Computed values

crystal, space group, system, method, remark, result
gas-phase dissociative electron attachment e⁻ + InMe(OtBu) → In(OtBu)⁻ + CH3, -, -, B2GP-PLYP-D3(BJ)//ωB97X-D3(BJ), not checked against measurements, thermochemical onset at 0 K 0.44 eV
Ta in place of Ga at the 180° domain wall on (21-30) in wurtzite GaN, -, "an IDB* with a kink every 2½ cells, whose step moves those kinks, charge +2, one defect per 87 Å² of wall", r2SCAN+rVV10, -, shortest bond length of Ta at its most favourable position at the domain wall 1.93 Å; q_Bader(Ta) at the most stable domain-wall site 2.53 e; minimum Ta bond length in the lower-energy domain 1.94 Å; Bader charge on Ta in the energetically favoured domain 2.53 e
a-Al2O3 (7.2 OH/nm²), -, "reaction O-H* + SiH2Cl2 → O-SiH2Cl* + HCl, 1.11 nm² cell", optB88-vdW//r2SCAN+rVV10, not checked against measurements; one patch of a glass that a learned potential made; other bonds change too; the slab has a lower form, "reaction energy to the adsorbed products, relative to the separated reactants -1.27 eV; ΔE_rxn (separated reactants → separated products) -0.77 eV; gaseous product desorption energy 0.50 eV"
C, Fd-3m, "Si on C's site next to interstitial C, charge -2, atom: C with 3 C at 1.33 to 1.39 Å, part of the defect", r2SCAN ΔSCF, such values missed their lab check, C 1s core-level binding energy shift from the defect-free crystal -7.29 eV; initial-state term of ΔE_B(C 1s) (defective minus perfect crystal) -6.78 eV; final-state relaxation contribution to the C 1s BE shift from the perfect-lattice value -0.51 eV
TS2 structure on the Si–O cleavage pathway of SiF3-OSi(OH)3 (a molecular model of SiO2) reacting with H3PO4 in water, -, "3 further explicit waters, etchant at 1 mol/L, associative path; at this point: Si-O forms", B3LYP-D4/C-PCM, -, d(Si–O) for the bond to the leaving group 1.661 Å; abs(ν_imag) 69 cm-1; forming Si–O bond distance 2.840 Å; angle between the forming bond and the leaving-group bond 75 degrees
quartz (silica), "P3_221, trigonal", "P_O, net spin 1 μB at charge +2 and 2 μB at charge +1, in a metastable form at charge +2", HISS, it has rearranged away from the named sites; the spin is unsure; this method missed its lab check, (+2/+1) level relative to the valence band maximum 2.24 eV; (+2/+1) level's depth below the conduction band minimum 6.74 eV
otherwise H-terminated Si(001)-(2×1), -, "reaction SiH2Cl2(g) → SiH2Cl* + Cl* (dissociative adsorption; SiH2Cl goes to the Sn atom and Cl to the Si atom) at the two atoms of one dimer (bare Si and bare Sn), 2.36 nm² cell", RPBE//r2SCAN+rVV10, not checked against measurements, E_ads before reaction (negative = bound) 0.11 eV; reaction energy relative to the separated reactants -1.06 eV
"Hf(NEtMe)4 adsorbed on a free monolayer of MoS2, with one top S in 16 missing", -, "coverage 0.72 per nm², intact", r2SCAN+rVV10, "the gap nearly closes, so it's sensitive to the cell and method", net Bader charge of the adsorbate 0.09 e; adsorption-induced vacuum level shift -0.37 eV